DFT results

PBE0-D3(BJ) on r2SCAN+rVV10 geometries predicts that one Ne atom in amorphous Si2N2O (at one cell's lowest site, centred 2.45 Å from the nearest atom of the undisturbed glass, closest contact Ne to O 2.51 Å) (remark: not checked against measurements; a learned potential made the glass) has an E(host + dissolved gas) − E(host) − E(free gas) of 0.20 eV.

DFT-r2SCAN gives the point defect Ag_Al in cubic Al3Sc in Pm-3m, cubic (rich limits from the elemental reference phases or the onset of spontaneous vacancy formation, neglecting secondary compound phases) (remark: not checked against measurements) a dissolution energy of Ag from bulk Ag (Al-rich) of 0.15 eV and a dissolution energy of Ag from bulk Ag (Sc-rich) of -0.51 eV.

PBEsol on rescaled r2SCAN geometries gives the point defect C_i in cubic Pt in Fm-3m, cubic (energetically preferred site, surrounded by 4 Pt, C chemical potential set by diamond) (remark: the same calculation in r2SCAN missed its lab check on heats of solution; run without spin, though r2SCAN would give the crystal moments) an energy of solution ΔE_sol (ZPE not included) of 1.91 eV.

r2SCAN on r2SCAN+rVV10 geometries predicts that one Kr atom in amorphous SiBCN with 8 at.% H (Si28B24N54C8H10 model) (most favorable site in one cell, center to nearest glass atom 3.08 Å before insertion, shortest contact after insertion 3.08 Å for Kr–H) (remark: not checked against measurements; the glass is a bond-switching model) has an E(host + dissolved gas) − E(host) − E(free gas) of -0.13 eV.

DD-PBE0 on r2SCAN geometries predicts that Zn interstitial in a-AlN (charge q = +2, EF − E_VBM = Eg/2, mean of the per-cell minimum-energy sites) (remark: not checked against measurements; a learned potential made the glass) has an E_sol (ref. free Zn atom) of -0.04 eV.

PBEsol on r2SCAN geometries predicts that interstitial Ag in Ti in P63/mmc (remark: not checked against measurements; it pushes an atom of Ti off its site) has an Ag defect formation energy (reference: elemental bulk Ag) of 2.49 eV.

DFT-r2SCAN gives C trapped at a vacancy of Os in OsAl in Pm-3m (C next to 2 Al and 3 Os, including the vacancy's formation, C taken from CH4 with release of H2, removed Os referred to the pure element) (remark: not checked against measurements) an energy of solution ΔE_sol (ZPE not included) of 4.18 eV and a dissolution energy including zero-point vibrational energy of 3.64 eV.

HSE06 on r2SCAN geometries gives an extra Cu atom in amorphous MgAl2O4 (charge 0, mean over cells' lowest sites) (remark: not checked against measurements; a learned potential made the glass) an E_sol (ref. free Cu atom) of -0.23 eV.